With r2SCAN+rVV10 with HSE06 band edges, we obtain for the point defect As(In) in ZB InP (in the growth that favours it most, with chemical potentials relative to the elements of -0.02 eV for As and -0.71 eV for In) (remark: not checked against measurements) an E_f(q = +2, EF = E_VBM) of 0.36 eV, an E_f(q = +1, EF = E_VBM) of 0.83 eV, an E_f(q = 0, EF = E_VBM) of 1.68 eV, an E_f(q = -1, EF = E_VBM) of 3.53 eV and a defect formation energy at mid-gap of 1.54 eV.